Compound; Space group; Theory; Remark; Result
SnAu2Mg; No. 6; r2SCAN meta-GGA; -; "nearest-neighbour Au–Sn distance 2.73 Å; nearest-neighbour Mg–Au distance 2.83 Å; Au–Au nearest-neighbor distance 2.85 Å"
In3CoNa3O8; No. 166; r2SCAN+U shifted to the HSE06 gap; -; "refractive index in the long-wavelength limit 2.00; high-frequency dielectric constant ε_∞ 4.01; n(589 nm) 2.10; double refraction at long wavelengths 0.183; birefringence (λ = 589 nm) 0.226; Abbe number 12"
PdCoNb2; No. 123; r2SCAN meta-GGA; -; "ε_2^inter(3 eV) 17; ε_2^inter(5 eV) 12"
V2CsSbO8; No. 14; r2SCAN meta-GGA; -; "elastic modulus c11 105 GPa; elastic modulus c12 22.9 GPa; elastic modulus c13 23.0 GPa; elastic modulus c22 32.4 GPa; elastic modulus c23 7.7 GPa; elastic modulus c33 39.8 GPa"
PdBa3Te2O9; No. 164; r2SCAN meta-GGA; -; E_form -1.92 eV atom⁻¹
NpTlSe2F; No. 11; r2SCAN+rVV10; -; "Np 5f orbital occupancy per atom 3.9; DOS-weighted average of E − E_VBM over occupied Np 5f states -0.81 eV; Se 4p orbital occupancy per atom 4.4; DOS-weighted average of E − E_VBM over occupied Se 4p states -1.67 eV; F 2p orbital occupancy per atom 5.4; DOS-weighted average of E − E_VBM over occupied F 2p states -5.11 eV"
TiCr2K2S6; No. 12; r2SCAN meta-GGA; -; Weiss temperature 47 K
V3SiC; Cmcm; r2SCAN meta-GGA; -; "bandwidth of hyperbolic dispersion 0.00 eV; average interband ε₂ between 800 and 2500 nm 45"
BiY2K3S6; No. 12; r2SCAN+rVV10; -; "effective mass of holes in the a direction 1.1 m_e; m_h* (∥ b) 1.2 m_e; effective hole mass along the ab-plane normal 26 m_e"
CrW3B2; No. 42; r2SCAN meta-GGA; -; "real dielectric function ε_1(633 nm) 4.1; imaginary part of the relative permittivity at 633 nm 26"
IrNiLa2Ge4; No. 38; r2SCAN meta-GGA; -; "La 5d orbital occupancy per atom 2.2; centroid of the occupied La 5d PDOS (E_F = 0) -2.66 eV; La 4f orbital occupancy per atom 0.2; centroid of the occupied La 4f PDOS (E_F = 0) -1.81 eV; Ni 3d orbital occupancy per atom 8.8; centroid of the occupied Ni 3d PDOS (E_F = 0) -2.12 eV"
La3YbO4Se3; Amm2; r2SCAN meta-GGA; -; E_form -3.01 eV atom⁻¹
ThSrNa2Te4; No. 10; HSE06 hybrid DFT; -; "computed smallest valence-to-conduction band separation at the same k-point 1.88 eV; computed E_g (with SOC) 1.63 eV; computed minimum direct band gap with spin-orbit coupling 1.63 eV"
Sn2FeMgO6; No. 1; r2SCAN+U; -; absolute local spin moment on Fe including SOC 3.42 Bohr magnetons
C9H14N2O2; No. 4; r2SCAN+rVV10 shifted to the HSE06 gap; -; "direct absorption onset at α = 1 μm⁻¹ 5.99 eV; computed optical absorption onset relative to E_g 0.06 eV; direct absorption onset at α = 10 μm⁻¹ 6.12 eV; direct absorption coefficient at 589 nm 0.00 per μm; theoretical maximum power conversion efficiency of a 0.5 μm thick solar cell from direct absorption 0.0 %"
Ca4SrP8; No. 12; r2SCAN meta-GGA; -; elastic modulus c46 8.8 GPa
AuPtCa; No. 74; r2SCAN meta-GGA; -; "bare Drude plasma energy 3.85 eV; lowest unscreened intraband plasma energy over electric-field directions 3.61 eV; plasmonic figure of merit −ε′/ε″ at 633 nm 0.47; α_s (opaque sample) 37 %; T_lum (film thickness 10 nm) 29 %; bandwidth of hyperbolic dispersion 0.00 eV"
SrYCuSe3; Cmcm; r2SCAN meta-GGA; -; "slope of E_g versus pressure -19.0 meV/GPa; computed volume deformation potential of the band gap a_V 0.98 eV; computed dE_g^dir/d ln V -0.09 eV; bulk modulus (K) 51.2 GPa"
Pt2Sc5Sb; No. 140; r2SCAN meta-GGA; -; "Fermi-level DOS projected onto Sc 3d orbitals (per eV per Sc atom) 0.80; Fermi-level DOS projected onto Pt 5d orbitals (per eV per Pt atom) 0.092; Fermi-level DOS projected onto Sb 5s orbitals (per eV per Sb atom) 0.009; Fermi-level DOS projected onto Sb 5p orbitals (per eV per Sb atom) 0.090"
Y6ZnBi2; P-62m; r2SCAN+rVV10; -; density of states at the Fermi level with spin-orbit coupling 0.40 per eV per atom
SrZn2Ga2; I4/mmm; r2SCAN meta-GGA; -; bulk modulus B_0 58 GPa
Cr5V3; No. 123; r2SCAN meta-GGA; -; magnetic moment per atom 0.08 μ_B/atom
CdLiFrTe2; No. 119; r2SCAN shifted to the HSE06 gap with spin–orbit coupling; -; "refractive index in the long-wavelength limit 2.40; high-frequency dielectric constant ε_∞ 5.74; n(589 nm) 2.67; double refraction at long wavelengths 0.032; birefringence (λ = 589 nm) 0.046; direct absorption onset at α = 1 μm⁻¹ 2.05 eV"
NbTl2Br2Cl4; No. 12; r2SCAN+rVV10; -; absolute local spin moment on Nb including SOC 0.60 Bohr magnetons
ZrNd3Na3Se8; No. 166; HSE06 hybrid DFT; 4f levels left out; computed E_g 2.12 eV
Y3As2; No. 164; r2SCAN+rVV10; -; "volume-normalized absorption cross section of a small nanosphere in water (400–700 nm) 18 μm²/μm³; volume-normalized absorption cross section of a small nanosphere in water (700–1350 nm) 8.8 μm²/μm³"
PmHoO2Te; P21/m; r2SCAN meta-GGA; -; "Te 5s orbital occupancy per atom 1.7; DOS-weighted average of E − E_VBM over occupied Te 5s states -10.34 eV; Te 5p orbital occupancy per atom 4.8; DOS-weighted average of E − E_VBM over occupied Te 5p states -1.79 eV"
Al4GaIrSc; No. 123; r2SCAN meta-GGA; -; "average Bader volume per Sc atom 11.5 Å3; average Bader volume per Ir atom 41.2 Å3; average Bader volume per Ga atom 24.4 Å3; average Bader volume per Al atom 10.3 Å3"
Au2RuF8; P-1; r2SCAN+rVV10; -; "EFG V_zz (Ru) 11.2 ×10²¹ V/m²; EFG asymmetry parameter η at the Ru site 0.82; Ru quadrupolar coupling constant C_Q (absolute value) 125 MHz; highest Ru NQR frequency 34.0 MHz"
Ir3RuV4; No. 26; r2SCAN meta-GGA; -; "mean Bader charge on vanadium atoms 1.19 e; mean Bader charge on ruthenium atoms -0.79 e; mean Bader charge on iridium atoms -1.33 e"
Ba2MgSnSe5; Cmc21; r2SCAN+rVV10 shifted to the HSE06 gap; -; "n (E ∥ a, λ = 589 nm) 2.66; index of refraction along b at a wavelength of 589 nm 2.61; real part of the refractive index for E ∥ c at 589 nm 2.84"
MgYKTe3; No. 63; r2SCAN+rVV10; -; "mean Bader charge on potassium atoms 0.82 e; mean Bader charge on yttrium atoms 1.88 e; mean Bader charge on magnesium atoms 1.59 e; mean Bader charge on tellurium atoms -1.43 e"